Relaxed structures from a DFT study of the gas-phase protolysis Ti(NH2)2Br2 + NH3 → Ti(NH2)3Br + HBr

They can include metastable forms and fragments. Learned potentials proposed many of the starting structures.

A free molecule (2 Br, 4 H, 2 N and 1 Ti atoms, singlet), relaxed in ωB97X-D3(BJ):
9
pbc="F F F"
Ti 0.204 -0.058 -0.543
Br -0.87 0.835 -2.441
Br 2.183 -1.217 -1.084
N 0.578 1.295 0.655
H 0.092 2.184 0.672
H 1.396 1.31 1.252
N -0.956 -1.205 0.33
H -1.31 -1.103 1.271
H -1.319 -2.042 -0.111

A free molecule (1 Br, 6 H, 3 N and 1 Ti atoms, singlet), relaxed in ωB97X-D3(BJ):
11
pbc="F F F"
Ti -0.127 -0.404 -0.024
Br -0.839 -2.683 -0.156
N -1.422 0.671 0.787
H -1.909 0.393 1.631
H -1.825 1.514 0.402
N 1.444 -0.237 0.974
H 1.586 0.375 1.765
H 2.231 -0.865 0.86
N 0.211 0.309 -1.718
H 1.066 0.756 -2.018
H -0.416 0.171 -2.502

The reactants' complex (2 Br, 7 H, 3 N and 1 Ti atoms, singlet), relaxed in ωB97X-D3(BJ):
13
pbc="F F F"
Ti 0.234 0.374 0.167
Br -0.541 2.015 -1.44
Br 2.428 -0.645 0.335
N 0.494 1.588 1.554
H 1.202 1.486 2.27
H 0.065 2.504 1.59
N -1.132 -0.671 0.889
H -1.571 -1.462 0.437
H -1.529 -0.507 1.802
N 0.084 -1.023 -1.675
H 0.776 -0.695 -2.343
H 0.312 -1.988 -1.455
H -0.822 -0.976 -2.131
